DFT results

Al24SnGe4TcO48 (C2, No. 5)
functional: r²SCAN
bulk modulus: 188 GPa

SrIr2B2 (Fddd)
functional: r²SCAN
bulk modulus: 178 GPa